Simulation summary

Interstitial Li at the intrinsic stacking fault on (111) in cubic InAs in F-43m, no. 216 (charge +1, relative to its lowest site in the bulk on the polar fault's lower-energy side) was studied in r²SCAN (VASP) (remark: not checked against measurements; uncertain by about 0.005 eV from the potential step across the fault), where its site energy (12.8 Å from the fault's middle towards the anion face, beside 4 In and 6 As) equals 0.423 eV.